- HfB(001) surface in Cmcm, 6.4-Å-thick slab: MACE-MPA-0 (machine-learned potential) surface energy γ 2.47 J/m^2
- Ag<sub>2</sub>In(001) surface in I4<sub>1</sub>/amd, 12.6-Å-thick slab: GGA-PBEsol surface energy γ 0.81 J/m^2